Calculated properties

PBEsol+D3(BJ) gives the (010) surface of Ga2BiSbO8 (space group Cmmm) (10.0 Å film) an electron affinity (EA) of 7.16 eV.

HISS gives the orthorhombic CoGa₂(001) surface (space group #63) (d_slab = 22.4 Å) a theoretical VBM–CBM gap of 0.00 eV.

PBEsol+U gives a freestanding sheet of manganese disulphide a maximum atom-resolved spin moment of 3.605 μB.

DFT-LDA gives the (010) surface of Cd2SnO4 (space group C2/m) (8.2 Å film) a surface formation energy of 1.40 J/m2.

DFT (PBEsol) gives a (101̄0) thin film of LaPtPdIn (t ≈ 8 Å, outermost La atoms replaced with Y) a mean distance to the closest neighbouring atom of 2.717 Å, a z_max − z_min of the atomic positions of 6.207 Å and a nearest-neighbour distance from a substitution site to the rest of the slab of 2.738 Å.

SCAN0 predicts that neutral antisite S on the Se sublattice (site 2 of 3) in trigonal Ge₆SSe₃Te₂ (space group #156) (supercell size: 36 atoms) has a theoretical widest gap in the density of states around EF of 1.413 eV and a theoretical energy gap between occupied and unoccupied states of 1.413 eV.

SCAN+rVV10 predicts that trigonal HgZn₂S₂Se (space group #156) has a hole effective mass (harmonic mean over directions) of 0.248 m0.

r2SCAN+D3(BJ) gives neutral antisite S on the As sublattice (next to 3 Se) in triclinic As₂SSe₂ (space group #2) (50-site supercell, all Δμ = 0 relative to the elemental phases) (remark: doubtful: it includes the strain energy of another functional's geometry) a formation energy E_f of 0.89 eV.

DFT (PBEsol) gives the rhombohedral CoNi₂Zn(101̄0) surface (space group #166) (d_slab = 5.1 Å) a net magnetic moment μ of 0.68 μ_B/atom.

HSE06 hybrid DFT gives rhombohedral Sc₄Ir₃ (space group #166) an average DOS within approximately ±0.2 eV of the Fermi level of 0.546 states/eV per atom.

DFT (PBEsol) gives tetragonal Ta₃WMn₂ (space group #123) an atomic volume of 14.8 Å3/atom.

r2SCAN-L predicts that neutral antisite Si on the Ni sublattice in trigonal Ti₂CoNi₂Si₄ (space group #164) (36-site supercell, all Δμ = 0 relative to the elemental phases) (remark: doubtful: it includes the strain energy of another functional's geometry) has a formation energy E_f of 2.00 eV.